Calculated properties

GFN1-xTB (tight binding) run on tetragonal Si3GeSn2 (space group I-4m2, no. 119), (001) in-plane biaxial strain of +1% finished: energy relative to the unstrained structure = 1.319 meV/atom, average of the two in-plane principal stresses (tension taken as positive) = 0.811 GPa